Calculated properties

- wurtzite gallium nitride (P63mc), pair made of an As atom occupying a N lattice site and a B atom occupying a Ga lattice site, charge +2, C1 symmetry, local vibrational mode: the 7th highest of 8, in a phonon gap: DFT-r2SCAN fraction of the mode's kinetic energy on one N atom 1.55 Å from the defect B atom 0.24, fraction of the mode's kinetic energy on one N atom 1.54 Å from the defect B atom 0.23, proportion of the vibrational mode's kinetic energy localised on the boron of the defect 0.15, fraction of the mode's kinetic energy on one N atom 1.53 Å from the defect B atom 0.13, fraction of the mode's kinetic energy on one As atom 2.16 Å from the defect B atom 0.03